Simulation summary

We ran DFT (r2SCAN) on Ba2N2H (space group #15) (+1% biaxial strain in the (001) plane) and found that its lowest Γ-point phonon frequency excluding acoustic modes (imaginary reported as negative) is 59.35 cm^-1.